Simulation summary

DFT (PBEsol) predicts that a (100) slab of Nb1 P2 (C2/m) (thickness t = 7.7 Å) has a surface energy of 2.41 J/m².
revPBE+D3(BJ) predicts that a (111) slab of L12 NaPb$_{3}$ (thickness t = 16.8 Å) (remark: doubtful: it includes the strain energy of another functional's geometry) has a surface energy of 0.74 J/m².
DFT (PBEsol) predicts that a (010) slab of O3 Y2 (Pccn) (thickness t = 18.2 Å) has a surface energy of 0.73 J/m². In experiments on O3 Y2 (cubic, Ia-3), the mean surface energy is 1.66 J/m² (surface enthalpy).
DFT (PBE) predicts that a (010) slab of C1 Hf2 N2 Ti1 (Imm2) (thickness t = 11.3 Å) has a surface energy of 1.49 J/m².
PET-OMAD-S (machine-learned potential) predicts that the (100) surface of Cd4ZnS3Se2 (Imm2) (8.2 Å film) has a surface energy of 0.36 J/m².
DFT (r2SCAN) predicts that a (110) slab of antifluorite Be$_{2}$B (thickness t = 9.7 Å) (remark: doubtful: it includes the strain energy of another functional's geometry) has a surface energy of 2.16 J/m².
DFT (PBE) predicts that a (100) slab of O2 Zr1 (P4$_{2}$/nmc) (thickness t = 7.2 Å) has a surface energy of 0.87 J/m². In the lab, O2 Zr1 (tetragonal, P42/nmc) shows a mean surface energy of 0.9 J/m² (nanostructure, surface enthalpy, nanocrystalline samples, area from XRD crystallite size, oxide melt solution calorimetry).
DFT (LDA) predicts that the (001) surface of W4Mo3 (I4/mmm) (11.0 Å film) (remark: doubtful: it includes the strain energy of another functional's geometry) has a surface energy of 4.53 J/m².